First-principles data

| Crystal | Space group | System | Method | Remark | Result |
|---|---|---|---|---|---|
| La₄AsN₃ | Pm3̄m | - | MACE-MPA-0 (machine-learned potential) | - | cell volume per atom 21.5 A^3/atom |
| GaTeCl | Pnnm | two-dimensional crystal, thickness of 2 layers | PBE+D3(BJ) | - | electron affinity χ 4.30 eV |
| CoAg | P-6m2 | (11-20) surface, 6.8 Å film | LDA | - | net magnetic moment μ 0.86 μB/atom |
| Zn₅S₂Se₂Te(100) slab | Imm2 | t_film = 8.0 Å | PBEsol | - | theoretical electronic band gap 1.51 eV |
| Ga₂SeS | Pmn2₁ | - | revPBE+D3(BJ) | - | theoretical electronic band gap 1.48 eV |
| CsCl-type ZnLa | - | point defect Al(Zn), substituted fraction x = 1/16 | PBE | - | density of states N(E) averaged over approximately EF ± 0.4 eV 0.978 states/eV per atom |
| CuAgTi₄(110) slab | P4/mmm | t_film = 8.2 Å | r2SCAN+rVV10 | - | work function Φ 4.10 eV |
| Al₈Se₅S₃ | P3m1 | point defect Sn(Al) (site 5 of 8), substituted fraction x = 1/24 | rSCAN | doubtful | total magnetic moment per cell 0.375 μ_B; largest single-site spin moment (m_max) 0.043 μ_B |
| zinc aluminate spinel | - | - | LDA | - | theoretical electronic band gap 3.77 eV |
| γ-sodium ferrite | - | point defect Ni(Fe), substituted fraction x = 1/8 | BLYP | - | total magnetic moment per cell 2 μ_B; largest single-site spin moment (m_max) 3.483 μ_B |
| Ti3In | - | (0001) film, about 7 Å thick | r2SCAN+rVV10 | - | theoretical electronic band gap 0.00 eV |
| BiSb₃S₃Te₃ | Cm | - | HSE06@PBE | - | theoretical electronic band gap 0.46 eV |